HfPSe in No. 71 / optPBE-vdW / calculated band gap E$_g$: 0.0 eV